DFT results

crystal; symmetry; functional; volume [Å3/atom]
Tl2TeO6; P321, trigonal; r2SCAN+rVV10; 13.3
Rb2ZrS2Cl2; I4/mmm; DFT-r2SCAN; 29.8